Calculated properties

Compound  Space group  System  Theory  Calculated electronic band gap [eV]
hexagonal Y3Rh2Au3  P-62m  (10-10) surface plane, 12.3 Å thick layer  HISS  0.00
Mg2NbIr  F-43m  -  HSE  0.90
monoclinic K2Cd2STe2  C2/m  -  SCAN  1.89
trigonal Li2H6PtO6  P-3  2D sheet, 2-layer stack  HSE06+D3  4.79
tetragonal ordered Mg0.4Cd0.2Zn0.4Se  I-4m2  (100) surface plane, 6.2 Å thick layer  r²SCAN  2.25
trigonal TaNbC  P3m1  (11-20) surface plane, 4.7 Å thick layer  optB86b-vdW  0.00
Mn2FePdNi2  P4mm  (110) surface, 3.9 Å film  r2SCAN+rVV10  0.00
Cs4RuO4  C2/m  (010) surface, 6.6 Å film  HSE  1.06